Computed values

Substitutional sodium on the lithium site in LiMnO4 [No. 63] (1 in 8) was studied in HSE, where its energy of substitution equals 0.19 eV.